Computed values

Formula  Space group  System  Method  Intrinsic resistivity at 300 K [μΩ cm]
Mo2GaC  R3m  -  PBEsol  17.4
TaRhPt2  P4/mmm, tetragonal  -  PBEsol  12.2
Ta2W3V4  P-3m1, trigonal  -  r2SCAN  15.5
Ba2SrAg  P4mm, tetragonal  on the lattice of Ba2SrZn  PBEsol  61.0